Simulation summary

crystal  symmetry  system  method  remark  mean outward NN displacement Δr around the defect [Å]  largest atomic shift in the host crystal [Å]
Ge₃Si₂Sn  P3m1  point defect Va_{Sn}⁰, cell size N_atoms = 24  DFT (PBEsol)  -  -0.412  0.616
AlGaNP  Pmm2  point defect Va_{N}⁰, cell size N_atoms = 32  DFT (PBE)  -  0.104  0.247
cubic spinel Ge₃N₄  -  point defect Va_{Ge}⁰ (4-fold site), cell size N_atoms = 28  DFT (PBEsol)  -  0.274  0.284
Nb2WVO8  Cmm2  neutral O vacancy (site 4 of 4), 24-atom cell  DFT (PBEsol)  not the ground state  0.038  0.135